Computed values

PBEsol ΔSCF on r²SCAN geometries gives the F_O-Sr_Hf associate in m-hafnia (charge -1, on the O site with 3 Hf at 2.04 to 2.14 Å, atom: F with 2 Hf at 2.07 to 2.20 Å, 1 Sr at 2.30 Å and 3 O at 2.43 to 2.67 Å, part of the defect) (remark: such values missed their lab check, which had only other elements) a F 1s core-level binding energy shift relative to substitutional F on the O site in charge state +1 of -0.69 eV. HSE06 ΔSCF on r²SCAN+rVV10 geometries gives an F atom (bonded to Si of the surface) of reacted hexafluorobutadiene (split into C2F3 (on N and Si), C2F2 (on N and Si) and F (on Si)) on beta-Si3N4 (0001) (clean surface) (coverage 0.67 × 10¹⁴ cm⁻²) (remark: not checked against measurements; the surface is metastable, as it has a lower form; other products may be lower) a shift in F 1s binding energy relative to F–C in gaseous C4F6 at 1.31 Å bond length of -3.41 eV.